Computed values

At the transition-state theory on HSE06-D3(BJ)//r²SCAN+rVV10 level, tetrakis(tert-butoxo)hafnium adsorbed on a full inhibitor layer of bis(dimethylamino)dimethylsilane (bound by SiMe2(NMe2)2 + H* → SiC4H12N* + C2H7N; 2.1 per nm²) on amorphous SiO2 with 4.1 OH per nm² (1.45 nm² cell, gas at 10 Pa) (remark: not checked against measurements; crowded by its periodic images; one patch of a glass that a learned potential made; the slab has a lower form; with estimated vibrations) shows a lg θeq for molecular adsorption at 250 °C, with no reactions considered of -8.3. At the transition-state theory on r²SCAN+rVV10 level, 2,2,6,6-tetramethyl-3,5-heptanedione (enol) adsorbed on clean Ru(0001) (1.57 nm² supercell, gas pressure 10 Pa) shows a lg θeq for molecular adsorption at 250 °C, with no reactions considered of 0.0. At the transition-state theory on optB88-vdW//r²SCAN+rVV10 level, bis(ethylcyclopentadienyl)ruthenium adsorbed on a full inhibitor layer of butylphosphonic acid (bound by BuPO3H2 + OH* → PC4H10O3* + H2O; 4.5 per nm²), less one molecule per cell, on hydroxylated m-ZrO2(-111) surface (4.5 bridging OH/nm²) (1.33 nm² supercell, gas pressure 10 Pa) (remark: not checked against measurements; the reference layer relaxed to a lower form; with estimated vibrations) shows a lg θeq for molecular adsorption at 250 °C, with no reactions considered of -2.8. According to transition-state theory on rev-vdW-DF2//r²SCAN+rVV10, tetrakis(dimethylamido)hafnium adsorbed on a full inhibitor layer of CF3COOH (bound by CF3COOH + NH2* → C2O2F3* + NH3; 3.4 per nm²), less one molecule per cell, on a-Si3N4 slab terminated by NH2 (4.3 nm⁻²) and NH (4.3 nm⁻²) (1.16 nm² supercell, gas pressure 10 Pa) (remark: not checked against measurements; one patch of a glass that a learned potential made; the slab has a lower form; with estimated vibrations) has a lg θeq for molecular adsorption at 250 °C, with no reactions considered of -9.7. At the transition-state theory on r²SCAN+rVV10 level, tetrakis(dimethylamido)hafnium adsorbed on a full inhibitor layer of 1,3-diisopropylimidazol-2-ylidene (bound by IiPr → C9H15N2* + ½ H2; 1.3 per nm²) on clean W(110) (1.48 nm² supercell, gas pressure 10 Pa) (remark: not checked against measurements; the reference layer relaxed to a lower form; with estimated vibrations) shows a lg θeq for molecular adsorption at 250 °C, with no reactions considered of -5.4. According to transition-state theory on rev-vdW-DF2//r²SCAN+rVV10, MoO2Cl2 adsorbed on a full inhibitor layer of tris(dimethylamino)(methyl)silane (bound by SiMe(NMe2)3 + H* → SiC5H15N2* + C2H7N; 1.8 per nm²), less one molecule per cell, on a-Al2O3 slab with 7.2 surface OH per nm² (1.11 nm² supercell, gas pressure 10 Pa) (remark: not checked against measurements; one patch of a glass that a learned potential made; the slab has a lower form; with estimated vibrations) has a lg θeq for molecular adsorption at 400 °C, with no reactions considered of -4.8. According to transition-state theory on rev-vdW-DF2//r²SCAN+rVV10, (benzene)(1,3-cyclohexadiene)ruthenium adsorbed on a full inhibitor layer of butanethiol (bound by BuSH → C4H9S* + ½ H2; 5.6 per nm²), less one molecule per cell, on bare TiN(100) (1.78 nm² cell, gas at 10 Pa) (remark: not checked against measurements; the reference layer relaxed to a lower form; with estimated vibrations) has a lg θeq for molecular adsorption at 250 °C, with no reactions considered of -9.5. According to transition-state theory on rev-vdW-DF2//r²SCAN+rVV10, HfCl4 adsorbed on a full inhibitor layer of aniline (bound by aniline → C6H6N* + ½ H2; 2.6 per nm²) on clean Mo(110) (1.54 nm² supercell, gas pressure 10 Pa) (remark: not checked against measurements; with estimated vibrations) has a lg θeq for molecular adsorption at 250 °C, with no reactions considered of -8.9. According to transition-state theory on ωB97M-V//r²SCAN+rVV10, H2 adsorbed on amorphous HfO2 with 6.7 OH per nm², carrying the product of Ru(dmbd)(CO)3 → Ru(dmbd)(CO)2* + CO (1.19 nm² cell, gas at 10 Pa) (remark: not checked against measurements; one patch of a glass that a learned potential made; the precursor's own reaction is doubtful) has a lg θeq for molecular adsorption at 250 °C, with no reactions considered of -7.7.